Formula	Symmetry	Functional	Remark	Result
As3 La1 Zn3	P6_3/m, No. 176	r²SCAN+rVV10	-	electron mass (in the ab plane) 0.86 m_e; electron mass (along c) 0.37 m_e
Ba1 Ga2 Ge2 Sr2	Immm, No. 71	r²SCAN	-	plasma frequency 2.34 eV; rms Fermi velocity 4.71 ×10⁵ m/s; resistivity times mean free path 43.4 ×10⁻¹⁶ Ω m²; lowest plasma frequency 0.88 eV; highest plasma frequency 3.10 eV; resistivity times mean free path along best axis 24.4 ×10⁻¹⁶ Ω m²
Au1 Cr1 Sr1 Te3	P2_1/m, No. 11	r²SCAN+rVV10	-	states at Fermi level with spin-orbit coupling 0.07 per eV per atom
Cl3 In1 Zn1	Cc, No. 9	HSE	-	calculated least direct gap 4.39 eV; calculated band gap with spin-orbit coupling 4.30 eV
Ca1 F1 Li1 O6 Ta2	Imma, No. 74	r²SCAN	-	calculated band gap 4.26 eV
Ca1 O12 P3 Ta1 Ti1	R3c, No. 161	r²SCAN+U	-	mean electron effective mass 13.00 electron masses
Ag1 S3 Sc1 Sn1	Cmcm, No. 63	r²SCAN	-	formation energy -1.08 eV per atom
Sn2 Ta1 Ti5	I4/mmm, No. 139	r²SCAN	-	log moment slope with log volume 1.84; hydrostatic bulk modulus 127 GPa
Ho2CuGe4O12	P-1	r²SCAN	-	shear modulus 45.0 GPa; Young's modulus 118 GPa; Poisson ratio 0.31; density 5.85 g/cm³; hydrostatic bulk modulus 93.8 GPa; universal anisotropy index 1.0
N6 Si2 Sr5	C2/c, No. 15	r²SCAN shifted to the HSE06 gap	-	refractive index at 589 nm (perpendicular to the ab plane) 2.24; refractive index at 589 nm (along a) 2.29; refractive index at 589 nm (along b) 2.31
Al1 Si1 W1	P3_212, No. 153	r²SCAN	-	nearest neighbours (Al–Si) 2.57 Å; nearest neighbours (W–Si) 2.59 Å
Al5 La2 Ni3	Cmc2_1, No. 36	r²SCAN	-	states at the Fermi level per eV per atom of its element (La 5d) 0.77; states at the Fermi level per eV per atom of its element (La 4f) 0.11; states at the Fermi level per eV per atom of its element (Ni 3d) 0.47; states at the Fermi level per eV per atom of its element (Al 3p) 0.51
V2PtGe	P4/mmm	r²SCAN	-	interband ε2 (0.5 eV) 45; interband ε2 (0.75 eV) 36; interband ε2 (1 eV) 39; interband ε2 (1.25 eV) 31; interband ε2 (1.5 eV) 25; interband ε2 (2 eV) 20
Fe1 Ge3 V12	Pmmm, No. 47	r²SCAN	-	volume 13.1 Å³ per atom
Li2ZrGeSe4	P2/m	r²SCAN	-	quadrupole coupling size (Ge) 8.47 MHz; highest NQR line (Ge) 1.41 MHz
Cr1 F2 In1 Se1	P4/mmm, No. 123	r²SCAN	-	volume 17.7 Å³ per atom
MgHf2ZrIr4	R-3m	r²SCAN	elastically unstable	elastic constant (C11) 258 GPa; elastic constant (C12) 195 GPa; elastic constant (C13) 133 GPa; elastic constant (C33) 318 GPa; elastic constant (C44) -33.5 GPa; elastic constant (C14) -72.8 GPa
Cu1 Gd1 In1	P-62m, No. 189	r²SCAN	-	mean Bader charge (Gd) 1.41 e; mean Bader charge (Cu) -0.94 e; mean Bader charge (In) -0.46 e
Sn2(OH)2Cl6·5H2O	C2/c, No. 15	r²SCAN+rVV10 shifted to the HSE06 gap	-	onset of direct absorption at 1 per μm 5.01 eV; calculated onset above band gap 0.05 eV; onset of direct absorption at 10 per μm 5.56 eV; direct absorption at 589 nm 0.00 per μm; efficiency of an ideal solar cell 0.5 μm thick by direct absorption 0.0 %
Ba1 Cu1 Se3 Ti1	Cmcm, No. 63	r²SCAN	-	hole mass (along a) 1.3 m_e; hole mass (along c) 5.3 m_e; hole mass (along b) 16 m_e
Na2AgInI6	R3	r²SCAN+rVV10	-	volume 36.3 Å³ per atom
Ca1 Cl4 K2	Pbam, No. 55	r²SCAN+rVV10 shifted to the HSE06 gap	-	refractive index at long wavelengths 1.60; electronic permittivity 2.55; refractive index at 589 nm 1.61; birefringence at long wavelengths 0.005; birefringence at 589 nm 0.005; Abbe number 50
La2ZnGe6	Cmce	r²SCAN	-	states at the Fermi level 0.33 per eV per atom
As1 Au1 O4 Pb1	P2/c, No. 13	r²SCAN shifted to the HSE06 gap	-	calculated onset above band gap 0.92 eV; onset of direct absorption at 10 per μm 3.69 eV; direct absorption at 589 nm 0.00 per μm; efficiency of an ideal solar cell 0.5 μm thick by direct absorption 4.2 %